TASK on r2SCAN+rVV10 geometries predicts that 2H-stacked MoTe2 (P63/mmc) in which bromine substitutes for 2.08% of the tellurium atoms (impurity density 5.4×10²⁰ cm⁻³) (bulk layered crystal, periodic array of neutral dopants, at the undoped r2SCAN+rVV10 lattice, site symmetry m, no spin-orbit coupling) (remark: not checked against measurements; another form is close in energy, and other methods may prefer it) has a spin-down (minority) shift on doping of the lowest branch of the split conduction band edge of -0.066 eV, a spectral weight w of the lowest-lying sublevel of the minority-spin conduction-band edge of 11 %, a ΔE on doping, 2nd-lowest split CBM level (minority spin) of 0.000 eV and a minority-spin spectral weight of the second-lowest level of the split conduction band edge of 79 %. DFT (LDA) predicts that anatase TiO2:Al (2 Al replacing Ti, 1 O vacancy, 32-formula-unit cell) (lowest arrangement found, stress-free, space group C2/m, the ideal anatase cell's axes a ≤ b, single domain at 0 K and fixed strain) (remark: the same calculation in r2SCAN+rVV10 missed its lab check) has a dielectric constant along b between fields of ±1 MV/cm of 47.9, an induced polarization ΔP along b at E = 1 MV/cm of 4.15 μC cm⁻² and an energy-storage density W at E = 1 MV/cm (E ∥ b) of 2.07 J/cm³. DD-r2SCAN + one-dimensional multiphonon theory with HSE06 coupling predicts that a Pt-on-Ti substitution in rutile (O2Ti) (net spin 0 μB at charge 0 and 1 μB at charge -1) (remark: depends on the cell's size; from an extrapolated curve; such values missed their lab check badly, and real capture can be far faster) has a direct multiphonon-emission cross section for conduction-band electron capture at 300 K, q = 0 of 1.8e-15 cm². DFT (r2SCAN) predicts that the near-interfacial P_Si defect with H incorporated in HfO2-on-Si(001) (0.4 Å into the Si from interface 1, the upper (001) face of Si against HfO2) (remark: one site in one model; includes a wider rearrangement of the stack; the passivant doesn't stay bonded at the defect; not checked against measurements) has a H binding energy at fixed charge state q = +1 (free-atom reference, positive = bound) of 0.99 eV and an energy gained on binding a free hydrogen atom when the Fermi level lies at the valence band maximum of silicon of 1.84 eV. G0W0@ωB97X-D3(BJ)//ωB97X-D3(BJ) gives gaseous AsMe2(NCO) (name: (isocyanato)dimethylarsine) a binding energy of occupied level 7, counted from the highest, with levels of like energy grouped of 15.1 eV, a binding energy of occupied level 8, counted from the highest, with levels of like energy grouped of 15.6 eV, a binding energy of occupied level 9, counted from the highest, with levels of like energy grouped of 15.8 eV, a binding energy of occupied level 10, counted from the highest, with levels of like energy grouped of 17.1 eV and a binding energy of occupied level 11, counted from the highest, with levels of like energy grouped of 19.8 eV. rev-vdW-DF2//r2SCAN+rVV10 gives acetic acid adsorbed on bare Si(111), with adatoms and rest atoms (2×2) (coverage 0.65 per nm², intact) (remark: the same calculation in r2SCAN+rVV10 missed its lab check; at best metastable, as a reacted form is lower in r2SCAN+rVV10; a bond of the surface opens) an adsorption energy E_ads (negative = exothermic) of -0.99 eV. r2SCAN+rVV10//rev-vdW-DF2 gives SiH3SiH2 adsorbed on Si-terminated NiSi2(111) precovered with 5.2 CH2CHCH2 per nm² (1.15 nm² cell) (remark: the same calculation in rev-vdW-DF2 missed its lab check on clean surfaces; the surface itself rearranges; the layer rearranges into a higher form than its reference, and a lower one may exist; the layer has a lower arrangement that the search missed; the search may have missed a lower arrangement of the layer) a formation energy (reference species: SiH4(g), H2(g)) of 0.05 eV and a ΔE_ads relative to the clean surface (positive = weaker adsorption) of 0.85 eV. PBEsol on rescaled r2SCAN geometries gives a free-standing (001) slab, 4.1 nm thick, of AsTa (I41md, No. 109) (28 atomic layers, unlike faces with the top one Ta-terminated, 300 K, current along the less conductive in-plane <100> axis) (remark: not checked against measurements; the relaxation wasn't fully converged) a ballistic conductance per unit width of 9.61 G₀/nm, a ballistic conductance per unit cross-sectional area of 0.183 ×10¹⁵ S/m², a ballistic conductance per unit area normalised by its bulk value of 4.50, a CRTA conductivity divided by the bulk value at identical τ of 3.35 and a majority-spin fraction of the ballistic conductance of 52 %. ωB97X-D3(BJ) predicts that the transition state of the gas-phase protolysis Rh(EtCp)(chd) + HBr → Rh(chd)Br + EtCpH (singlet path; EtCpH: 1-ethylcyclopentadiene, chd: 1,3-cyclohexadiene) has a r(H–C) for the bond being formed of 1.28 Å and a Mayer's bond order for the nascent hydrogen-carbon bond of 0.54. r2SCAN-D4//ωB97X-D3(BJ) predicts that the gas-phase ligand exchange Ni(acac)2 + AlH(CH3)2 → NiH(acac) + Al(acac)(CH3)2 (acac: acetylacetonate) (remark: not checked against measurements; a ground state's spin is unsure) has an enthalpy of the transition state at 298 K relative to the separated reactants for step 2 of 2 on the triplet pathway of -128.2 kJ/mol. HISS predicts that a La-on-Hf substitution in HfO4Si (I41/amd, No. 141) (net spin 2 μB at charge +1 and 1 μB at charge 0) (remark: the carrier changes its orbital on the way; from an extrapolated curve; such barriers missed their lab check, and real ones can be far lower) has an Eb,p (classical, CC diagram, q = 0 before capture) of 0.11 eV. RPBE on r2SCAN geometries gives dissolved Au in ZrB2 (P6/mmm) (rich limits set by the pure elements or spontaneous vacancies, ignoring other compounds) (remark: the same calculation in r2SCAN missed its lab check; may not be converged with the cell's size; this route is in doubt) an equilibrium activation energy Q for diffusion via Zr vacancies in the Zr-rich limit, measured from its lowest-energy site of 12.15 eV and an equilibrium activation energy Q for diffusion via Zr vacancies in the B-rich limit, measured from its lowest-energy site of 6.09 eV.